{"compound": "Pd3CuO4", "space_group": "Pmna", "method": "Meep, on r2SCAN+U with the gap of HSE06", "wire-grid polarizer extinction ratio at 365 nm [dB]": 18.6, "wire-grid polarizer transmittance at 365 nm [%]": 71}
{"compound": "NiO2", "space_group": "Pnnm", "method": "Meep, on r2SCAN", "wire-grid polarizer extinction ratio at 365 nm [dB]": 31.9, "wire-grid polarizer transmittance at 365 nm [%]": 65}
{"compound": "AlRhRuZr", "space_group": "P63mc", "method": "Meep, on r2SCAN", "wire-grid polarizer extinction ratio at 365 nm [dB]": 32.7, "wire-grid polarizer transmittance at 365 nm [%]": 65}
{"compound": "IrOs2Re4", "space_group": "P63/mmc", "method": "Meep, on r2SCAN", "wire-grid polarizer extinction ratio at 365 nm [dB]": 45.6, "wire-grid polarizer transmittance at 365 nm [%]": 62}
{"compound": "RuFe2Te3Se3", "space_group": "P212121", "method": "Meep, on r2SCAN+rVV10 with the gap of HSE06", "wire-grid polarizer extinction ratio at 365 nm [dB]": 47.3, "wire-grid polarizer transmittance at 365 nm [%]": 54}
{"compound": "Au5Re2Ta3", "space_group": "P4/mmm", "method": "Meep, on r2SCAN", "wire-grid polarizer extinction ratio at 365 nm [dB]": 31.8, "wire-grid polarizer transmittance at 365 nm [%]": 66}
{"compound": "SnBi2S4", "space_group": "Pnma", "system": "gap: G0W0, wavelength: 365, period: 100, width: 30, height: 150", "method": "Meep, on r2SCAN with the gap of G0W0 from r2SCAN", "wire-grid polarizer extinction ratio at 365 nm [dB]": 54.9, "wire-grid polarizer transmittance at 365 nm [%]": 56}
{"compound": "clinosafflorite (CoAs2)", "method": "Meep, on r2SCAN with the gap of HSE06", "wire-grid polarizer extinction ratio at 365 nm [dB]": 46.6, "wire-grid polarizer transmittance at 365 nm [%]": 60}
{"compound": "Ge3Se2S", "space_group": "P-3m1", "method": "Meep, on r2SCAN+rVV10", "wire-grid polarizer extinction ratio at 365 nm [dB]": 45.0, "wire-grid polarizer transmittance at 365 nm [%]": 61}
{"compound": "Hf2Ni2GaAs", "space_group": "I-42d", "method": "Meep, on r2SCAN with the gap of HSE06", "wire-grid polarizer extinction ratio at 365 nm [dB]": 56.7, "wire-grid polarizer transmittance at 365 nm [%]": 59}
{"compound": "Tc4V2Nb8O7", "space_group": "P4/mmm", "method": "Meep, on r2SCAN", "wire-grid polarizer extinction ratio at 365 nm [dB]": 35.6, "wire-grid polarizer transmittance at 365 nm [%]": 65}
{"compound": "Al2Ca5Sb6", "space_group": "Pbam", "system": "gap: HSE06, wavelength: 365, period: 100, width: 30, height: 100", "method": "Meep, on r2SCAN with the gap of HSE06", "wire-grid polarizer extinction ratio at 365 nm [dB]": 32.6, "wire-grid polarizer transmittance at 365 nm [%]": 71}
{"compound": "AlGaRu", "space_group": "Fdd2", "system": "gap: G0W0, wavelength: 365, period: 100, width: 30, height: 150", "method": "Meep, on r2SCAN with the gap of G0W0 from r2SCAN", "wire-grid polarizer extinction ratio at 365 nm [dB]": 40.6, "wire-grid polarizer transmittance at 365 nm [%]": 62}
{"compound": "Li2AgSb", "space_group": "F-43m", "system": "gap: HSE06, wavelength: 365, period: 100, width: 30, height: 150", "method": "an index that was given by hand", "remark": "a lower bound, with an index that was given by hand", "wire-grid polarizer extinction ratio at 365 nm [dB]": 67.6}
{"compound": "Ti3O3N2", "space_group": "Cmcm", "system": "gap: HSE06, wavelength: 365, period: 100, width: 30, height: 150", "method": "Meep, on r2SCAN with the gap of HSE06", "wire-grid polarizer extinction ratio at 365 nm [dB]": 6.0, "wire-grid polarizer transmittance at 365 nm [%]": 87}
{"compound": "MoV3N4", "space_group": "P-6m2", "method": "Meep, on r2SCAN", "wire-grid polarizer extinction ratio at 365 nm [dB]": 43.4, "wire-grid polarizer transmittance at 365 nm [%]": 62}
{"compound": "Re2TaB", "space_group": "Pnma", "method": "Meep, on r2SCAN", "wire-grid polarizer extinction ratio at 365 nm [dB]": 45.5, "wire-grid polarizer transmittance at 365 nm [%]": 61}
{"compound": "MoRe4N3", "space_group": "P-6m2", "method": "Meep, on r2SCAN", "wire-grid polarizer extinction ratio at 365 nm [dB]": 58.9, "wire-grid polarizer transmittance at 365 nm [%]": 59}
{"compound": "Hf2FeNiAs2", "space_group": "I-42d", "method": "Meep, on r2SCAN with the gap of HSE06", "remark": "a lower bound", "wire-grid polarizer extinction ratio at 365 nm [dB]": 67.6}
{"compound": "Ga2In4Sr3As6", "space_group": "P63mc", "method": "Meep, on r2SCAN with the gap of HSE06", "remark": "a lower bound", "wire-grid polarizer extinction ratio at 365 nm [dB]": 67.6}
{"compound": "Cu8Si29Se11", "space_group": "Pmm2", "system": "gap: HSE06, wavelength: 365, period: 100, width: 30, height: 150", "method": "Meep, on r2SCAN", "wire-grid polarizer extinction ratio at 365 nm [dB]": 31.6, "wire-grid polarizer transmittance at 365 nm [%]": 58}
{"compound": "IrNiFe2TaTi3As4", "space_group": "Cm", "method": "Meep, on r2SCAN with the gap of HSE06", "wire-grid polarizer extinction ratio at 365 nm [dB]": 52.1, "wire-grid polarizer transmittance at 365 nm [%]": 59}
{"compound": "Al5CuRe8", "space_group": "P4/nmm", "method": "Meep, on r2SCAN", "wire-grid polarizer extinction ratio at 365 nm [dB]": 48.7, "wire-grid polarizer transmittance at 365 nm [%]": 58}
{"compound": "3R-MoSeS", "space_group": "R3m", "method": "Meep, on r2SCAN with the gap of HSE06", "wire-grid polarizer extinction ratio at 365 nm [dB]": 53.5, "wire-grid polarizer transmittance at 365 nm [%]": 59}